| crystal | space group | system | theory | remark | result |
|---|---|---|---|---|---|
| HfZrO4 | Pc | C on O's site next to Si on Hf's site, polar orthorhombic phase, Hf and Zr in alternate (001) planes, charge -1, spin 1/2, on the O site with 2 Hf and 2 Zr at a mean 2.19 Å, about C1 symmetry, nucleus: O with 2 Zr at 2.03 to 2.12 Å and 1 Hf at 2.04 Å, 2.48 Å from the atom with the most spin | r²SCAN on HSE06 geometries | this charge is never the stable one; in a test radical the isotropic part was over 25% off the all-electron value | isotropic hyperfine parameter a for ¹⁷O -44.6 MHz; ¹⁷O anisotropic hfi parameter (A∥ − a)/2 -9.79 MHz |
| monoclinic HfO2 | P21/c | Ti on Hf's site next to interstitial N, charge +2, spin 1/2, about C1 symmetry, nucleus: O with 4 Hf at 2.08 to 2.26 Å, 2.46 Å from the atom with the most spin | DD-PBE0 on HSE06 geometries | - | isotropic hyperfine parameter a for ¹⁷O -10.6 MHz; ¹⁷O anisotropic hfi parameter (A∥ − a)/2 -2.90 MHz; ¹⁷O C_Q -1.14 MHz; spin density integrated over the atom's Voronoi cell 0.016 electrons |
| m-zirconium oxide | - | H–Y complex (H_i–Y_Zr), charge -1, spin 1/2, about C1 symmetry, nucleus: O with 4 Zr at 2.15 to 2.29 Å, 2.15 Å from the atom with the most spin | DD-PBE0 on HSE06 geometries | this charge is never the stable one | isotropic hyperfine parameter a for ¹⁷O 0.87 MHz; ¹⁷O anisotropic hfi parameter (A∥ − a)/2 -6.44 MHz; ¹⁷O C_Q -0.34 MHz; spin density integrated over the atom's Voronoi cell 0.075 electrons |
| α-aluminium oxide | R-3c | Ni-on-Al substitution (Ni_Al), charge -2, spin 1/2, about C1 symmetry, nucleus: O with 3 Al at 1.78 to 1.87 Å, 2.37 Å from the atom with the most spin | r²SCAN on HSE06 geometries | in a test radical the isotropic part was over 25% off the all-electron value | isotropic hyperfine parameter a for ¹⁷O -3.07 MHz; ¹⁷O anisotropic hfi parameter (A∥ − a)/2 -1.84 MHz |
| cubic Y2O3 | Ia-3 | F on O's site next to Zr on Y's site, charge +1, spin 1/2, on the Y site with 6 O at a mean 2.28 Å, about C1 symmetry, nucleus: O with 4 Y at 2.24 to 2.31 Å, 4.19 Å from the atom with the most spin | r²SCAN on HSE06 geometries | in a test radical the isotropic part was over 25% off the all-electron value | isotropic hyperfine parameter a for ¹⁷O -11.0 MHz; ¹⁷O anisotropic hfi parameter (A∥ − a)/2 -3.31 MHz |
| hexagonal lanthanum(III) oxide | - | Y–Al complex (Y_La–Al_La), charge +1, spin 1/2, about C1 symmetry, nucleus: O with 1 O at 2.47 Å, 1 Y at 2.47 Å and 4 La at 2.58 to 3.17 Å, with the most spin | DD-PBE0 on HSE06 geometries | a lower, rearranged state exists | isotropic hyperfine parameter a for ¹⁷O -40.6 MHz; ¹⁷O anisotropic hfi parameter (A∥ − a)/2 -113 MHz; ¹⁷O C_Q -13.3 MHz; spin density integrated over the atom's Voronoi cell 0.767 electrons |
| beta-Ga2O3 | C2/m | Sr on Ga's site, charge +2, spin 3/2, on the Ga site with 6 O at a mean 2.00 Å, about Cs symmetry, nucleus: O with 2 Ga at 1.87 Å and 1 Sr at 2.34 Å, 3.82 Å from the atom with the most spin | PBEsol on HSE06 geometries | a lower, rearranged state exists; a state with opposed spins is lower; the ground state is unsure | isotropic hyperfine parameter a for ¹⁷O -20.1 MHz; ¹⁷O anisotropic hfi parameter (A∥ − a)/2 -23.2 MHz; spin density integrated over the atom's Voronoi cell 0.448 electrons |
| quartz (silicon dioxide) | P3221 | O–Zr complex (O_i–Zr_Si), charge +1, spin 1/2, about C1 symmetry, nucleus: O with 1 Si at 1.61 Å and 1 Zr at 1.92 Å, 2.63 Å from the atom with the most spin | DD-PBE0 on HSE06 geometries | - | isotropic hyperfine parameter a for ¹⁷O -3.42 MHz; ¹⁷O anisotropic hfi parameter (A∥ − a)/2 -3.29 MHz; ¹⁷O C_Q -2.75 MHz; spin density integrated over the atom's Voronoi cell 0.015 electrons |
| rock-salt magnesia | - | Pt-on-Mg substitution (Pt_Mg), charge +1, spin 1/2, about D4h symmetry, nucleus: O with 5 Mg at 2.02 to 2.11 Å and 1 Pt at 2.26 Å, 2.26 Å from the atom with the most spin, mean of 2 alike | DD-PBE0 on HSE06 geometries | - | isotropic hyperfine parameter a for ¹⁷O -102 MHz; ¹⁷O anisotropic hfi parameter (A∥ − a)/2 -26.7 MHz; ¹⁷O C_Q -2.84 MHz; spin density integrated over the atom's Voronoi cell 0.156 electrons |